DFT results

Q: What does a mean-field microkinetic model on r2SCAN+rVV10//rev-vdW-DF2 (worse than guessing on published processes) give for thermal ALD of Al3Ta on Al-terminated Al3Ta(110) from Ta(N(CH3)2)5, then Al(N(CH3)2)3, then H2 (doses: 10 Pa for 2 s then 100 Pa for 10 s then 100 Pa for 10 s, with 5 s purges) (remark: this model missed its lab check; the model has no sink for the precursor's carbon, so any that stays limits growth; the cycles deposit an excess of the co-reactant's metal, with solid AlN favoured; the co-reactant alone keeps depositing its own metal)?
A: The net growth per cycle (GPC) of Al at 300 °C is 1.6 atoms/nm², the net growth per cycle (GPC) of Ta at 300 °C is 0.0077 atoms/nm², the net growth per cycle (GPC) of Al at 400 °C is 280 atoms/nm² and the net growth per cycle (GPC) of Ta at 400 °C is 0.13 atoms/nm².

Task: estimate the DFT-LDA result for monoclinic (P21/c) HfO2 with Al on 12.5% of the cation sites and compensating vacancies on 3.12% of the O sites, with the dopants filling adjacent cation planes in turn, normal to the polar phase's a axis (relaxed lattice, Hf28Al4O62 simulation cell).
Answer: average clamped static dielectric constant 17.2, lowest principal static dielectric constant at constant strain 14.2, intermediate principal low-frequency dielectric constant at constant strain, ionic plus electronic 18.2 and ε_max^S (static, largest principal value) 19.1

Q: What does r2SCAN meta-GGA give for a Ga atom (bonded to 4 O; to 5 O without the defect; 2.41 Å from the defect) at interstitial H (charge -1; as a hydroxyl; nearest metals Zn at 2.4 Å, Ga at 2.4 Å, Zn at 2.5 Å, In at 2.7 Å and In at 2.8 Å) in a-InGaZnO4 (remark: such values missed their lab check; a learned potential made the glass; metals trap two of the electrons, and in HSE06 such forms are almost never as stable as charge +1)?
A: The C_Q(⁷¹Ga) is -13.2 MHz and the quadrupolar asymmetry parameter ηQ is 0.61.

Task: estimate the HISS result for Lu on Hf's site in monoclinic HfO2 in P21/c (net spin 1 μB at charge 0 and 0 μB at charge -1) (remark: the same atoms are lower as another defect; the host itself traps this carrier about as well; this method missed its lab check).
Answer: acceptor level (0/-) above Ev 1.03 eV and acceptor level (0/-) below Ec 5.55 eV